At the RPBE//rev-vdW-DF2 level, the dissociation of adsorbed SiCl3OH into adsorbed SiCl2OH and adsorbed Cl on the Ru/Si-terminated (110) surface of CsCl-type RuSi (remark: the reactant is unbound in this method, so this means little) shows a barrier height from the adsorbed reactant to the transition state of 0.91 eV.
At the RPBE//rev-vdW-DF2 level, SiHCl2(ads) → SiCl2(ads) + H(ads) on tetragonal MoSi2(110) (Mo/Si termination) shows a barrier height from the adsorbed reactant to the transition state of 0.10 eV.
According to rev-vdW-DF2, CH2OH(a) → CHOH(a) + H(a) on Al3Sc(111)-Al/Sc (remark: this method missed its lab check) has a barrier height from the adsorbed reactant to the transition state of 1.19 eV.
According to r²SCAN+rVV10//rev-vdW-DF2, the surface reaction CH2C(C)O_ads → CH2CO_ads + C_ads over Ru(10-15) (remark: the same calculation in rev-vdW-DF2 missed its lab check) has a barrier height from the adsorbed reactant to the transition state of 1.52 eV.
According to RPBE//rev-vdW-DF2, the SiH3CH2CHCH2* → CH2CHCH2* + SiH3* reaction on silicon-terminated MnP-type RhSi(011) (axes b < a < c) (remark: it probably has a faster way to split) has a barrier height from the adsorbed reactant to the transition state of 1.80 eV and an apparent activation energy relative to the gas-phase reactant of 1.70 eV.
At the rev-vdW-DF2 level, the reaction CH3N(CH2)NH2* → CH3N(CH)NH2* + H* on Ni(111) (remark: this method missed its lab check) shows a barrier height from the adsorbed reactant to the transition state of 0.59 eV.
According to RPBE//rev-vdW-DF2, the reaction Ti(CH3CH(CH3)O)(CH3C(CH3)O)* → Ti(CH3CH(CH3)O)* + CH3C(CH3)O* on Si/Ti-terminated C54-TiSi2(131) (axes a < b < c) (remark: the saddle has no imaginary mode on a rigid slab; the barrier may be too low, as DFT didn't follow the whole path) has a barrier height from the adsorbed reactant to the transition state of 1.78 eV.
At the rev-vdW-DF2 level, SiHCH2CHCH2(a) → SiCH2CHCH2(a) + H(a) on NiSi(111)-Ni/Si (remark: this method missed its lab check; the surface itself rearranges; the saddle is mainly another motion than the bond's breaking) shows a barrier height from the adsorbed reactant to the transition state of 0.76 eV.
At the optB88-vdW//rev-vdW-DF2 level, SiClCH3* → CH3* + SiCl* on Co/Si-terminated CoSi(100) (remark: the same calculation in rev-vdW-DF2 missed its lab check) shows a barrier height from the adsorbed reactant to the transition state of 1.06 eV.
At the RPBE//rev-vdW-DF2 level, the reaction AlH(CH3)* → Al(CH3)* + H* on Al/Ir-terminated IrAl(110) (remark: a bond is so stretched that an adsorbate may be little more than its pieces) shows a barrier height from the adsorbed reactant to the transition state of 0.16 eV.
According to optB88-vdW//rev-vdW-DF2, the bond scission of adsorbed AlF3 that gives AlF2* and F* on rhodium (211) (remark: the same calculation in rev-vdW-DF2 missed its lab check) has a barrier height from the adsorbed reactant to the transition state of 0.77 eV and an apparent activation energy relative to the gas-phase reactant of -0.98 eV.
According to optB88-vdW//rev-vdW-DF2, the elementary step Al(C2H5)2Cl* + * → Al(C2H5)Cl* + C2H5* on Al-terminated RuAl(100) (remark: the same calculation in rev-vdW-DF2 missed its lab check; the saddle has no imaginary mode on a rigid slab) has a barrier height from the adsorbed reactant to the transition state of 0.68 eV and an apparent activation energy relative to the gas-phase reactant of -1.31 eV.
According to optB88-vdW//rev-vdW-DF2, the reaction Zr(CH3NCH2)(N(CH3)2)2(Cp)* → Zr(N(CH3)2)2(Cp)* + CH3NCH2* on Si-terminated ZrSi2(021) (axes c < a < b) (remark: the same calculation in rev-vdW-DF2 missed its lab check) has a barrier height from the adsorbed reactant to the transition state of 1.11 eV.
At the rev-vdW-DF2 level, CH3C(C)CH2(a) → CH3C(C)CH(a) + H(a) on CoAl(110)-Al/Co (remark: this method missed its lab check) shows a barrier height from the adsorbed reactant to the transition state of 0.80 eV.
According to rev-vdW-DF2, Al(CH3CH(CH3)O)(C2H5)* → Al(CH3CH(CH3)O)* + C2H5* on the Al-terminated Al3Ti(110) surface (remark: this method missed its lab check; the top lies below the separated reactants or products) has a barrier height from the adsorbed reactant to the transition state of 0.88 eV.
According to rev-vdW-DF2, the reaction Cu(C2H4)* → Cu* + C2H4* on Al-terminated θ-CuAl2(001) (remark: this method missed its lab check) has a barrier height from the adsorbed reactant to the transition state of 0.18 eV.
According to RPBE//rev-vdW-DF2, MoO(NH2)Cl3* → MoOCl3* + NH2* on the Mo/N-terminated β-Mo2N(001) surface has a barrier height from the adsorbed reactant to the transition state of 0.86 eV.
According to optB88-vdW//rev-vdW-DF2, the bond scission of adsorbed SiH2I that gives SiHI* and H* on molybdenum (110) (remark: the same calculation in rev-vdW-DF2 missed its lab check) has a barrier height from the adsorbed reactant to the transition state of 0.13 eV.
At the RPBE//rev-vdW-DF2 level, the reaction SiH2I2* → SiH2I* + I* on Si-terminated CoSi2(111) precovered with 16.1 Si per nm² (1.12 nm² cell) (remark: the reactant is unbound in this method, so this means little) shows a barrier height from the adsorbed reactant to the transition state of 0.52 eV.
According to optB88-vdW//rev-vdW-DF2, the elementary step Mo(CO)3* + * → Mo(CO)2* + CO* on Si-terminated Mo3Si(110) (remark: the same calculation in rev-vdW-DF2 missed its lab check; an earlier saddle may be higher) has a barrier height from the adsorbed reactant to the transition state of 0.53 eV.
According to RPBE//rev-vdW-DF2, the bond scission of adsorbed CHCHCHC that gives CCHCHC* and H* on iridium (211) (remark: the barrier may be far too high, as the path may not begin at the reactant's lowest pose) has a barrier height from the adsorbed reactant to the transition state of 0.65 eV.
At the RPBE//rev-vdW-DF2 level, the reaction AlCl2* → AlCl* + Cl* on Al/Rh-terminated RhAl(110) shows a barrier height from the adsorbed reactant to the transition state of 0.21 eV.
According to RPBE//rev-vdW-DF2, OSiO_ads → SiO_ads + O_ads on aluminum-terminated Al3Ta(110) (remark: the surface itself rearranges; only an estimate, as no saddle converged; the top lies below the separated reactants or products) has a barrier height from the adsorbed reactant to the transition state of 0.72 eV.
At the rev-vdW-DF2 level, CH3CH* decomposition to CH3* + CH* on an Ni-terminated δ-Ni2Si(100) slab with axes labelled so that b < a < c (remark: this method missed its lab check) shows a barrier height from the adsorbed reactant to the transition state of 1.22 eV.